Computed values

DFT-PBEsol gives a 2D sheet of monoclinic OSbSe (space group C2) (3 layers) an E<sub>vac</sub> − E<sub>VBM</sub> of 4.8 eV.
PBEsol+D3 gives the (100) surface plane of tetragonal Cu<sub>2</sub>GeMgSe<sub>4</sub> (space group I-42m) (11.4 Å film) an E<sub>vac</sub> − E<sub>VBM</sub> of 5.6 eV.